Calculated properties

According to DFT-r2SCAN, interstitial B at the metastable form of the coincidence interface of RuAl(110) with O-terminated α-quartz SiO2(0001) (optimal segregation site, A = 1.26 nm² per solute, coincidence lattice of 10:6 surface meshes, azimuthal rotation 0°, SiO2 strained by 1.1% and -1%) (remark: an idealized interface, with no sites tried inside the SiO2; the partner has distorted; the clean interface may be only metastable; may not be fully relaxed; the host has moments that may be an artifact; the interface was relaxed in a higher electronic state) has a shortest B-Al distance from the solute of 2.50 Å, a Bader charge of the B solute of -0.09 e and a Voronoi volume of the B solute of 10.9 Å³.